{"compound": "CrW2NbP2", "space_group": "P4mm, No. 99", "system": "manganese substituting for niobium (MnNb), 1 in 4", "method": "PBE", "remark": "doubtful", "net spin moment of the cell [μB]": 1.476}
{"compound": "GeSi3C3Sn", "space_group": "P3m1, No. 156", "method": "PBE", "density of states within about 0.4 eV of the Fermi level [states/eV per atom]": 0.149}